Simulation summary

compound  system  theory  remark  result
P21/c phase of HfO₂  clamped to the polar phase's (101) plane at +2% biaxial strain, in its own lowest orientation  r2SCAN+rVV10  not checked against measurements  orientationally averaged static dielectric constant, clamped cell 17.6; static permittivity normal to the film (at fixed strain, with its long axis at about 45° to the film's normal, its twofold axis in the film's plane and the normal within its obtuse angle) 19.8; mean high-frequency relative permittivity 4.72; minimum principal value of the static relative permittivity tensor at fixed strain 15.3; median principal value of the static relative permittivity tensor, constant strain 17.3; highest principal static k value at fixed strain 20.1
cation-codoped polar orthorhombic HfO₂ containing Lu (3.12% of cation sites) and Nb (3.12% of cation sites)  stress-free, one quasi-random Hf30LuNbO64 cell  LDA  -  orientationally averaged static dielectric constant, clamped cell 21.5; εaa(0) at fixed strain, a being the long axis 19.4; static dielectric constant along b at fixed strain 23.9; polar-axis (c) static dielectric constant, strain-clamped 21.2
Hf₀.₅Zr₀.₅O₂ with the monoclinic P21/c structure, La acceptors on 6.25% of the cation sublattice, O-site vacancies (1.56%) providing charge compensation  clamped to the polar phase's (001) plane at -1% biaxial strain, in its own lowest orientation, one quasi-random Hf15Zr15La2O63 cell  r2SCAN+rVV10  not checked against measurements  orientationally averaged static dielectric constant, clamped cell 18.7; static ε^S33 in the film frame, long axis along the normal and twofold axis in the plane 16.3; mean high-frequency relative permittivity 4.76; minimum principal value of the static relative permittivity tensor at fixed strain 15.9; median principal value of the static relative permittivity tensor, constant strain 19.8; highest principal static k value at fixed strain 20.5
perovskite SrSnO3  (111) film at +2% biaxial strain, space group P21/c, pseudocubic axes a ≤ b ≤ c, single domain at 0 K and fixed strain  r2SCAN+rVV10 with PBEsol's Born charges and ε∞  not checked against measurements  average static dielectric constant 17.1; static dielectric constant εs normal to the film plane 15.4; εa(0) 16.9; static relative permittivity along the b axis 16.9; static relative permittivity along the c axis 17.5
polar orthorhombic (Pca21) ZrO2 with Ba on 3.12% of the cation sites and compensating vacancies on 1.56% of the O sites  stress-free, one quasi-random Zr31BaO63 cell  GGA-PBEsol  -  orientationally averaged static dielectric constant, clamped cell 26.7; εaa(0) at fixed strain, a being the long axis 23.2; static dielectric constant along b at fixed strain 28.3; polar-axis (c) static dielectric constant, strain-clamped 28.5
HfO₂ with the monoclinic P21/c structure, Sm acceptors on 12.5% of the cation sublattice, O-site vacancies (3.12%) providing charge compensation  stress-free, one quasi-random Hf28Sm4O62 cell  LDA  -  orientationally averaged static dielectric constant, clamped cell 17.5; minimum principal value of the static relative permittivity tensor at fixed strain 15.0; median principal value of the static relative permittivity tensor, constant strain 18.0; highest principal static k value at fixed strain 19.5
cation-codoped polar orthorhombic HfO₂ containing Ba (6.25% of cation sites) and Mo (6.25% of cation sites)  stress-free, one quasi-random Hf28Ba2Mo2O64 cell  r2SCAN+rVV10  -  orientationally averaged static dielectric constant, clamped cell 27.9; εaa(0) at fixed strain, a being the long axis 22.3; static dielectric constant along b at fixed strain 31.4; polar-axis (c) static dielectric constant, strain-clamped 30.1
cerium-doped tetragonal-phase Hf₀.₅Zr₀.₅O₂ (P42/nmc), doping level 12.5% of cation sites  stress-free, one quasi-random Hf14Zr14Ce4O64 cell  GGA-PBEsol  the same calculation in r2SCAN+rVV10 missed its lab check  orientationally averaged static dielectric constant, clamped cell 57.2; minimum principal value of the static relative permittivity tensor at fixed strain 22.5; median principal value of the static relative permittivity tensor, constant strain 67.8; highest principal static k value at fixed strain 81.3
Hf₀.₂₅Zr₀.₇₅O₂ with the monoclinic P21/c structure, Gd acceptors on 12.5% of the cation sublattice, O-site vacancies (3.12%) providing charge compensation  stress-free, one quasi-random Zr21Hf7Gd4O62 cell  GGA-PBEsol  -  orientationally averaged static dielectric constant, clamped cell 19.9; minimum principal value of the static relative permittivity tensor at fixed strain 17.1; median principal value of the static relative permittivity tensor, constant strain 20.4; highest principal static k value at fixed strain 22.2
Hf₀.₇₅Zr₀.₂₅O₂ with the monoclinic P21/c structure, Sr acceptors on 6.25% of the cation sublattice, O-site vacancies (3.12%) providing charge compensation  stress-free, one quasi-random Hf23Zr7Sr2O62 cell  LDA  -  orientationally averaged static dielectric constant, clamped cell 17.9; minimum principal value of the static relative permittivity tensor at fixed strain 14.9; median principal value of the static relative permittivity tensor, constant strain 18.9; highest principal static k value at fixed strain 19.9
Ba-doped SrTiO₃ perovskite (4 Ba replacing Sr per 8 f.u.)  one quasi-random cell, (001) film at +1% biaxial strain, space group Ama2, pseudocubic axes a ≤ b, single domain at 0 K and fixed strain  GGA-PBEsol  the same calculation in r2SCAN+rVV10 missed its lab check; for one orientation of the dopants; the cell is polar, so this may be a frozen ferroelectric's response; omits the quantum motion that keeps real SrTiO3 non-polar  average static dielectric constant 144; static dielectric constant εs normal to the film plane 317; εa(0) 58.0; static relative permittivity along the b axis 58.0; static relative permittivity along the c axis 317
P42/nmc tetragonal HfO₂, Ba on 3.12% of cation sites, compensating O vacancies on 1.56% of O sites  clamped to the polar phase's (111) plane at +1% biaxial strain, in its own lowest orientation, one quasi-random Hf31BaO63 cell  r²SCAN  the same calculation in r2SCAN+rVV10 missed its lab check; the tetragonal cell is distorted, and is tetragonal only on average  orientationally averaged static dielectric constant, clamped cell 31.4; clamped static out-of-plane κ for a fourfold axis about 55° to the film normal 25.9; minimum principal value of the static relative permittivity tensor at fixed strain 25.2; median principal value of the static relative permittivity tensor, constant strain 30.2; highest principal static k value at fixed strain 38.8
monoclinic (P21/c) ZrO2 with Ba on 3.12% of the cation sites and compensating vacancies on 1.56% of the O sites  clamped to the polar phase's (001) plane at 0% biaxial strain, in its own lowest orientation, one quasi-random Zr31BaO63 cell  GGA-PBEsol  not checked against measurements  orientationally averaged static dielectric constant, clamped cell 21.1; static ε^S33 in the film frame, long axis along the normal and twofold axis in the plane 17.6; mean high-frequency relative permittivity 5.31; minimum principal value of the static relative permittivity tensor at fixed strain 17.3; median principal value of the static relative permittivity tensor, constant strain 22.8; highest principal static k value at fixed strain 23.0
polar o-ZrO₂ with 12.5% of the cations replaced by La and 3.12% of the O sites left vacant as compensation  (001) film at 0% biaxial strain, one quasi-random Zr28La4O62 cell  r²SCAN  not checked against measurements; the polar phase is strongly distorted  orientationally averaged static dielectric constant, clamped cell 30.6; static dielectric constant perpendicular to the film plane at constant strain 36.0; mean high-frequency relative permittivity 4.91; εaa(0) at fixed strain, a being the long axis 24.1; static dielectric constant along b at fixed strain 31.8; polar-axis (c) static dielectric constant, strain-clamped 36.0
cation-codoped polar orthorhombic ZrO₂ containing Sr (3.12% of cation sites) and Ta (6.25% of cation sites)  stress-free, one quasi-random Zr29Ta2SrO64 cell  GGA-PBEsol  -  orientationally averaged static dielectric constant, clamped cell 27.0; εaa(0) at fixed strain, a being the long axis 23.3; static dielectric constant along b at fixed strain 30.0; polar-axis (c) static dielectric constant, strain-clamped 27.6
Hf-doped SrTiO₃ perovskite (3 Hf replacing Ti per 8 f.u.)  one quasi-random cell, stress-free, space group P1, pseudocubic axes a ≤ b ≤ c, single domain at 0 K and fixed strain  LDA  the same calculation in r2SCAN+rVV10 missed its lab check; the cell is polar, so this may be a frozen ferroelectric's response; omits the quantum motion that keeps real SrTiO3 non-polar  average static dielectric constant 86.3; εa(0) 92.5; static relative permittivity along the b axis 97.7; static relative permittivity along the c axis 68.9